| Crystal | Case | Method | Remark | Result |
|---|---|---|---|---|
| bare W(110) | N atom (bonded to 2 C and Ti, and to W of the surface; one of 3 alike) of intact adsorbed Ti(NMe2)4, coverage 0.88 per nm² | PBEsol ΔSCF on r2SCAN+rVV10 geometries | its lab check passed, but had no case like this; at best metastable, as a reacted form is lower | N 1s BE (vs. EF, one-point calibration to experiment) 398.81 eV |
| β-Si3N4(10-10) (4.5 NH2/nm², 4.5 NH/nm²) | surface N atom (bonded to 2 H and Si, and to Al of the adsorbate; donating an H bond to N; level with the adsorbate-free surface's top heavy atom; one of 2 alike) beside intact adsorbed AlCl3, coverage 0.76 × 10¹⁴ cm⁻² | HSE06 ΔSCF on r2SCAN+rVV10 geometries | its lab check passed, but had no case like this | N 1s BE (vs. E_vac of the adsorbate-free surface, one-point calibration to experiment) 403.21 eV; N 1s relative binding energy (substrate line set to zero) 1.80 eV |
| aminated monoclinic HfO2(001) with 3.8 × 10¹⁴ cm⁻² bridging NH2 and 3.8 × 10¹⁴ cm⁻² bridging OH | surface N atom (bonded to 2 H and Hf, and to F of the adsorbate; 1.1 Å above the adsorbate-free surface's top heavy atom) beside reacted F2 (split into F (on N) and F (on Hf)), coverage 0.95 × 10¹⁴ cm⁻² | PBEsol ΔSCF on r2SCAN+rVV10 geometries | its lab check passed, but had no case like this; the surface is metastable, as it has a lower form; other products may be lower; less sure, as electrons probably drifted into a level that the hole pulls down | N 1s BE (vs. E_vac of the adsorbate-free surface, one-point calibration to experiment) 406.77 eV |
| OH-terminated α-cristobalite SiO2(101) bearing 4.9 single Si–OH groups per square nanometer | N atom (in a molecule with no bond to the surface; bonded to 2 H and N; accepting an H bond from O, donating an H bond to O) of intact adsorbed Me2NNH2, coverage 0.61 × 10¹⁴ cm⁻² | HSE06 ΔSCF on r2SCAN+rVV10 geometries | its lab check passed, but had no case like this | N 1s BE (vs. E_vac of the adsorbate-free surface, one-point calibration to experiment) 406.42 eV |